Calculated properties

LaFe2O6 (P-31m) / DFT (r2SCAN) / cell volume per atom 12.0 Å3/atom
K3Cr2O4F4 (C2) / r²SCAN+U / formation energy per atom -2.46 eV/atom
Mn2CoH5Se (I4mm) / r²SCAN+rVV10 / density ρ 4.24 g/cm^3 / cohesive energy 3.15 eV/atom
Li2CrO4 (lithium chromate) (I-42d) / DFT (PBEsol) / formation energy per atom -2.06 eV/atom [measured: Li2CrO4 (R-3): formation enthalpy = -331.9 kcal/mol (298 K)]
Pb2YF7 (P1) / r²SCANh / theoretical smallest direct gap 5.87 eV / density ρ 7.24 g/cm^3 / decomposition energy (negative if stable) 3 meV per atom
Li2Ga2PbSn (P63mc) / DFT (PBE) / magnetization M 0.00 μ_B/atom
witherite (barium carbonate) (Pnma) / DFT (PBE) / density ρ 4.16 g/cm^3 / decomposition energy (negative if stable) -363 meV per atom / cohesive energy 6.11 eV/atom [measured: density = 4.308 g/cm³ (witherite, 299 K, X-ray cell volume)]
12R-Ba4Mn3NbO12 / DFT (r2SCAN) / magnetization M 0.00 μ_B/atom
Mn2FeNi (P4/mmm) / DFT (r2SCAN) / cell volume per atom 12.8 Å3/atom
hollandite-type NaMn4O8 / r²SCAN+U / magnetization M 1.00 μ_B/atom
LaMoO3 (Pnma) / r²SCAN+U+rVV10 / formation energy per atom -2.98 eV/atom
Ca5FeCr2O8 (Pmmm) / r²SCAN+U / theoretical smallest direct gap 1.45 eV
Co2FeSi (Fm-3m), transition: Curie / PBE disordered spins, mean field / mean-field estimate of the Curie point from a disordered-spin calculation 922 K
ZnSnSb2 (zinc tin antimonide) (I-42d) / DFT (PBE) / density ρ 5.43 g/cm^3 / decomposition energy (negative if stable) -30 meV per atom / cohesive energy 2.48 eV/atom / DOS at the Fermi level 0.01 per eV per atom [measured: density = 5.752 g/cm³ (chalcopyrite, X-ray)]
HfRhBi (F-43m) / hybrid DFT (HSE06) / theoretical electronic band gap 0.81 eV
Cs2RbPtAu (P3m1) / r²SCAN with spin-orbit coupling / overall proportion of CBM spin polarization along one axis from r2SCAN 39 % / valence-band-edge valley splitting calculated with r²SCAN 0.000 meV
ordered Cs0.75Na0.25Au (Pmmn) / DFT (r2SCAN) / formation energy per atom -0.26 eV/atom
Ag3AsS4 (silver thioarsenate) (Pmn21) / DFT (r2SCAN) / formation energy per atom -0.15 eV/atom
LaPtAl2 (Cmcm) / DFT (PBE) / formation energy per atom -0.93 eV/atom
NaBaVO4 (sodium barium orthovanadate) (P3m1) / DFT (r2SCAN) / density ρ 4.26 g/cm^3 / decomposition energy (negative if stable) 20 meV per atom / cohesive energy 5.55 eV/atom
CrMn2C2 (Pnma) / DFT (PBE) / modulus of elasticity in shear 168 GPa / modulus of elasticity 426 GPa
Ca2YbTaO6 (P21/c) / DFT (r2SCAN) / density ρ 6.86 g/cm^3 / decomposition energy (negative if stable) -4 meV per atom / cohesive energy 6.50 eV/atom
Mg2CrO4Br2 (Amm2) / DFT (PBE) / magnetization M 0.00 μ_B/atom
Li3CeAs2 (P-3m1) / DFT (r2SCAN) / theoretical electronic band gap 0.33 eV
MnAsO4 (manganese(III) arsenate) (C2/c) / r²SCAN+U / energy of the lowest non-ferromagnetic order relative to the ferromagnetic state 3 meV per magnetic atom
BiCdO2Cl (Cmcm) / r²SCAN+rVV10 / density ρ 7.30 g/cm^3 / decomposition energy (negative if stable) 62 meV per atom / cohesive energy 3.55 eV/atom
CH3SCl3 (P-1) / r²SCAN+D4 / lattice energy 78.3 kJ mol⁻¹ / crystal lattice energy with the vdW correction omitted 47.3 kJ mol⁻¹
tausonite (strontium titanate) / r²SCANh / formation energy per atom -3.48 eV/atom [measured: formation enthalpy = -398.9 kcal/mol]
BaSrCuHgO4 (P4mm) / DFT (r2SCAN) / magnetization M 0.00 μ_B/atom
MoFeSi (Cmcm) / DFT (PBE) / magnetization M 0.40 μ_B/atom
Ag2RaSnS4 (I-42m) / hybrid DFT (HSE06) / theoretical smallest direct gap 2.46 eV
MnTiI4 (P-3m1) / r²SCAN+U+rVV10 / maximum local moment m_max 4.63 Bohr magnetons / μ_0M_s 0.00 T / energy of the lowest non-ferromagnetic order relative to the ferromagnetic state -4 meV per magnetic atom